Calculated properties

alpha-Bi, (0001) in-plane biaxial strain of -0.5% by rSCAN => density of states within about 0.2 eV of the Fermi energy 0.082 states/eV per atom, strain energy E$_{s}$ 0.430 meV per atom, direction-averaged in-plane stress σ$_{ip}$ (positive for tension) -0.340 GPa
Ba2CuO2Te (space group P4/mmm), +1% uniaxial strain along [001], other dimensions held by DFT-PBE => density of states within about 0.2 eV of the Fermi energy 0.403 states/eV per atom, strain energy E$_{s}$ 0.457 meV per atom, uniaxial tensile stress (negative in compression) 0.742 GPa
TiSnS4, sheet by DFT-PBEsol => density of states within about 0.2 eV of the Fermi energy 0.140 states/eV per atom
hexagonal AgGaS$_{2}$ (space group P$\bar{6}$m2) by PBE+D3(BJ) => density of states within about 0.2 eV of the Fermi energy 0.372 states/eV per atom
tetragonal PtNi$_{3}$Ge$_{2}$Si$_{2}$ (space group P4mm), biaxially strained by -3% in the (001) plane, cell otherwise fixed by DFT-PBEsol => density of states within about 0.2 eV of the Fermi energy 0.314 states/eV per atom
orthorhombic RuPdPtNi (space group Pmmm), lattice fixed to that of RuCoPtNi by revPBE => density of states within about 0.2 eV of the Fermi energy 1.312 states/eV per atom, average v$_{F}$ 3.329 10⁵ m/s, max. atomic spin moment m$_{s}$ 0.000 μ_B
Au by revPBE => density of states within about 0.2 eV of the Fermi energy 0.294 states/eV per atom, average v$_{F}$ 13.25 10⁵ m/s, shear modulus (VRH average) 16.78 GPa, aggregate Young's modulus Y (VRH) 48.22 GPa, c$_{11}$ 140.1 GPa, c$_{12}$ 120.0 GPa; vs experiment: shear modulus = 28 GPa (fcc, 293 K), Young's modulus = 80 GPa (fcc, 293 K), C11 = 192.5 GPa (single crystal), C12 = 157 GPa (single crystal, 298 K, adiabatic)
orthorhombic Mn$_{3}$CoNi$_{4}$ (space group Cmmm), biaxially strained by +1.6% in the (001) plane, cell otherwise fixed by DFT-PBE (remark: doubtful) => density of states within about 0.2 eV of the Fermi energy 0.852 states/eV per atom, spin polarization near the Fermi level -42.08 %, strain energy E$_{s}$ 6.795 meV per atom
Sn2CdSeTe2 (space group P3m1) by DFT-r2SCAN (remark: doubtful) => density of states within about 0.2 eV of the Fermi energy 0.048 states/eV per atom
TiVWGe6 (space group P2), +2.4% uniaxial strain along [010] by RPBE => density of states within about 0.2 eV of the Fermi energy 0.507 states/eV per atom, strain energy E$_{s}$ 8.283 meV per atom, uniaxial tensile stress (negative in compression) 6.919 GPa
hexagonal AgPb$_{2}$ (space group P6/mmm) by WC => density of states within about 0.2 eV of the Fermi energy 0.518 states/eV per atom, average v$_{F}$ 8.365 10⁵ m/s
Pt3Co2Ni (space group Cmmm) by DFT-PBE => density of states within about 0.2 eV of the Fermi energy 1.058 states/eV per atom, spin polarization near the Fermi level -55.83 %, max. atomic spin moment m$_{s}$ 1.892 μ_B
TaNbSe2Te2 (space group P3m1) by DFT-PBE => density of states within about 0.2 eV of the Fermi energy 0.931 states/eV per atom
monoclinic AuAg (space group Pm), [010], [001] shear strain component = +2.25% by LDA (VWN) => density of states within about 0.2 eV of the Fermi energy 0.258 states/eV per atom
L12 Fe$_{3}$Ga (space group Pm$\bar{3}$m), (001) in-plane biaxial strain of -1.5% by DFT-PBEsol => density of states within about 0.2 eV of the Fermi energy 0.530 states/eV per atom, average v$_{F}$ 2.654 10⁵ m/s, spin polarization near the Fermi level -11.36 %, max. atomic spin moment m$_{s}$ 2.303 μ_B, strain energy E$_{s}$ 2.423 meV per atom, direction-averaged in-plane stress σ$_{ip}$ (positive for tension) -2.272 GPa; vs experiment: unstrained Fe3Ga (Fm-3m): ordered moment = 1.5 μB (for Fe, 298 K, site A)
orthorhombic AuAg$_{2}$Sb$_{3}$ (space group Amm2) by DFT-r2SCAN => density of states within about 0.2 eV of the Fermi energy 0.414 states/eV per atom